Compound, Space group, Case, Method, Remark, Result
W3VSe8, "P-6m2, No. 187", (10-10)-plane biaxial strain: +0.8%, rev-vdW-DF2, -, DOS within ~0.4 eV of EF 0.204 states/eV per atom; near-EF spin polarization -12.03 %; largest local spin magnetic moment μ_spin 0.843 μ_B; E(ε) − E(0) 0.835 meV atom⁻¹; mean in-plane stress (negative in compression) 0.867 GPa
Nb5Si3, "I4/mcm, No. 140", -, r2SCAN, -, DOS within ~0.4 eV of EF 0.394 states/eV per atom
Hf4Co2NiPd, "Pmm2, No. 25", -, PBEsol, -, DOS within ~0.4 eV of EF 0.717 states/eV per atom
Mg2GdLi, "I4/mmm, No. 139", with the lattice vectors of Mg2GdAg, PBEsol, -, DOS within ~0.4 eV of EF 0.930 states/eV per atom; largest local spin magnetic moment μ_spin 6.989 μ_B
HfSn3S4Te4, C2, -, BEEF-vdW, -, DOS within ~0.4 eV of EF 0.350 states/eV per atom
HfSnSe2Te2, "Pm, No. 6", (001)-plane biaxial strain: -3%, LDA, -, DOS within ~0.4 eV of EF 0.305 states/eV per atom
Ca2Ag7AuP4, Pm, -, r2SCAN, -, DOS within ~0.4 eV of EF 0.146 states/eV per atom
ScAuAl, "P-62c, No. 190", (10-10)-plane biaxial strain: -0.8%, SG4, -, DOS within ~0.4 eV of EF 0.437 states/eV per atom; mean in-plane stress (negative in compression) -1.478 GPa
In2Au4BiSb, "Amm2, No. 38", uniaxial strain ε = +1.6% along [010], vdW-DF, -, DOS within ~0.4 eV of EF 0.388 states/eV per atom
Hf3TiP4, P-3m1, -, r2SCAN, -, DOS within ~0.4 eV of EF 0.307 states/eV per atom; relative energy vs. P3m1 ordering 2.678 meV atom⁻¹
Ru4CoIr7, C2, -, LDA, -, DOS within ~0.4 eV of EF 0.998 states/eV per atom
Bi2Ir2O7, Fd-3m, +1.5% biaxial strain in the (111) plane, PBEsol, -, DOS within ~0.4 eV of EF 0.348 states/eV per atom; E(ε) − E(0) 5.499 meV atom⁻¹; mean in-plane stress (negative in compression) 4.956 GPa
ordered NbCo2Al0.5Ga0.5, "I-4m2, No. 119", -, r2SCAN, -, DOS within ~0.4 eV of EF 0.675 states/eV per atom
Ga5N3Se3, "Pmm2, No. 25", -, BEEF-vdW, -, DOS within ~0.4 eV of EF 0.074 states/eV per atom
MnNi5Al, "P4/mmm, No. 123", -, WC, not the ground state, DOS within ~0.4 eV of EF 1.034 states/eV per atom; largest local spin magnetic moment μ_spin 2.612 μ_B
Sn4Zn2S3Se3, C2/m, at 1.5 GPa, r2SCAN, -, DOS within ~0.4 eV of EF 0.097 states/eV per atom